Simulation summary

Task: estimate the LAK with a full core hole on r2SCAN geometries result for an O atom (neighbours Ga at 1.84 Å (which has 4 O), Ga at 1.92 Å (4 O), In at 2.24 Å (5 O), In at 2.46 Å (6 O); 3.13 Å from the defect) at an O vacancy (charge +2; the missing O was bonded to 1 In, 1 Ga and 1 Zn; nearest metals Zn at 1.7 Å, In at 2.1 Å, Ga at 2.9 Å, Zn at 3.2 Å and Zn at 3.5 Å) in amorphous InGaZnO4 (cooled at 270 K/ps) (1 eV broadening, energy scale calibrated to ZnO's measured peak) (remark: not checked against measurements; a learned potential made the glass; includes a lasting rearrangement of the glass).
Answer: O K-edge absorption cross section at the 1st of 4 peaks 1.11 Mb, O K-edge XAS intensity at the top of peak 2 of 4 (as a cross section) 0.77 Mb, absolute height of the 3rd of 4 oxygen K-edge absorption peaks 0.52 Mb and oxygen K-edge X-ray absorption cross section at peak 4 of 4 0.41 Mb

Q: What does PBEsol give for P on Hf's site in monoclinic HfO2 [P21/c] (charge -1, P relaxed off the site)?
A: The 7th shortest P···O contact distance among O atoms adjacent to P or to its initial position is 2.76 Å and the k_stretch(P–O) for the 7th closest O to P among those adjacent to it or to its initial site is -0.4 eV/Å².